OFR2 run on Mg3Hf5ZrN3 (Cm) (remark: doubtful: it includes the strain energy of another functional's geometry) finished: mixing energy relative to MgZr₂N and MgHf₂N in the C2/m structure = -0.972 meV/atom